compound  symmetry  case  theory  result  observed
ClF4NO  I4cm  P = 1 GPa  HSE06+D3  calculated min. direct gap 3.743 eV  -
Al2CS  I-42d  -  DFT-PBEsol  calculated min. direct gap 1.556 eV  -
Cl2H5N  Imm2  [010], [001] shear strain component = +5.4%  HSE06+D3  calculated min. direct gap 6.834 eV; total energy per atom referenced to zero strain 0.314 meV per atom; shearing stress (τ) 0.129 GPa  -
HfSn2SSe5  P3m1  +0.75% uniaxial strain along [1-100]  HSE06+D3  calculated min. direct gap 1.735 eV; hole eff. mass (directional harmonic avg.) 0.501 m_0; total energy per atom referenced to zero strain 0.476 meV per atom; uniaxial normal stress (compression negative) 0.815 GPa  -
S7Sb4Si  P-3m1  -  GW (G₀W₀@HSE06)  calculated min. direct gap 0.669 eV  -
CClP  I4mm  P = 1.5 GPa  r2SCANh  calculated min. direct gap 3.904 eV  -
Cd7MgS6Se2  P3m1  -  DFT-HSE06  calculated min. direct gap 1.878 eV  -
AlIn6Sb7  R3m  -  DFT-HSE06  calculated min. direct gap 0.493 eV  -
ordered Sn0.5Si6.5Pb  P-42m  biaxially strained by +2.4% in the (001) plane, cell otherwise fixed  DFT-HSE06  calculated min. direct gap 0.463 eV  -
zirconium germanate  I41/amd  -  DFT-HSE06  calculated min. direct gap 6.367 eV  -
lonsdaleite silicon  -  -  GW (G₀W₀@PBE)  calculated min. direct gap 1.657 eV  Si (phase not stated): smallest direct gap = 3.4 eV (4.2 K, at the Γ point)
BaSnZrTiO6  P4mm  -2.25% biaxial strain in the (001) plane  r2SCANh  calculated min. direct gap 3.360 eV  -
In6OS2Se6  Imm2  -  evGW@r2SCAN  calculated min. direct gap 2.558 eV  -
C4H6N4O4  R-3  P = 2 GPa  r2SCAN+D4  calculated min. direct gap 3.215 eV  -
Cs3NbSe2Te2  Fmm2  -  DFT-HSE06  calculated min. direct gap 2.368 eV; hole eff. mass (directional harmonic avg.) 1.356 m_0  -
C16H11BrO  P21/c  at 1.5 GPa  DD-PBE0+SOC  calculated min. direct gap 3.449 eV  -